Calculated properties

Cs2PoI6 [Fm-3m] / hybrid DFT (HSE06) / calculated smallest direct gap: 2.748 eV
Zr4SiC2P [P-6m2], (11-20) surface, 6.7 Å film / DFT (PBEsol) / density of states within about 0.2 eV of the Fermi level: 0.522 states/eV per atom